{"formula": "amorphous InGaZnO4 (a-InGaZnO4)", "case": "O atom (bonded to 2 In and 2 Ga; 3.67 Å from the defect) at an O vacancy holding one H (charge +1; as H on metal; the missing O was bonded to 3 In and 1 Zn; nearest metals Zn at 1.9 Å, In at 2.0 Å, In at 2.4 Å, In at 2.4 Å and Ga at 3.5 Å)", "xc": "r²SCAN", "remark": "not checked against measurements; a learned potential made the glass; without the cell's charged background, about 0.2 eV higher per unit of positive charge; with the core hole its sign may differ", "initial-state oxygen 1s core-electron binding energy minus its mean value in the film without defects [eV]": 0.62, "O 1s binding energy shift in the initial-state approximation, relative to the same atom without the defect [eV]": 0.02}